Calculated properties

- LaPd3In2 (P63/mmc): LDA D(E) averaged from about 0.4 eV below to about 0.4 eV above EF 0.531 states/eV per atom
- Ta2Zn3Al3 (Pmmm), neutral Zn vacancy (next to 4 Al, 4 Ta and 4 Zn), 32-atom cell: HISS D(E) averaged from about 0.4 eV below to about 0.4 eV above EF 0.212 states/eV per atom
- La3Co2Sn7 (P2/m), neutral O_i, 24-atom simulation cell: TM D(E) averaged from about 0.4 eV below to about 0.4 eV above EF 0.594 states/eV per atom
- SnGeSi4 (P-3m1), neutral Si-on-Sn antisite, 36-atom cell: HSE06 D(E) averaged from about 0.4 eV below to about 0.4 eV above EF 0.036 states/eV per atom
- Cr3Si-type V3Ni: LDA D(E) averaged from about 0.4 eV below to about 0.4 eV above EF 1.356 states/eV per atom
- ThRh2B2C (I4/mmm), N_B, 1 out of 10: r2SCAN+rVV10 D(E) averaged from about 0.4 eV below to about 0.4 eV above EF 0.249 states/eV per atom
- CoRhZnB (P21): PBEsol D(E) averaged from about 0.4 eV below to about 0.4 eV above EF 0.631 states/eV per atom, mixing energy relative to Rh2ZnB and Co2ZnB in the Cmcm structure 38.82 meV/atom
- Cu4TeSe5 (Pmmn), As substituting for Se (next to 4 Cu), 1 in 20: r2SCAN D(E) averaged from about 0.4 eV below to about 0.4 eV above EF 0.556 states/eV per atom
- TiPt6Ga (P4/mmm): HSE06 D(E) averaged from about 0.4 eV below to about 0.4 eV above EF 0.393 states/eV per atom
- SrIrZnGa (R3m): r2SCAN D(E) averaged from about 0.4 eV below to about 0.4 eV above EF 0.456 states/eV per atom
- Pt9In2Bi (P4/mmm), neutral Pt-on-In antisite, 24-atom cell: HSE06 D(E) averaged from about 0.4 eV below to about 0.4 eV above EF 0.591 states/eV per atom
- Zr10Ga3Sb3 (P-62m): mBEEF D(E) averaged from about 0.4 eV below to about 0.4 eV above EF 0.567 states/eV per atom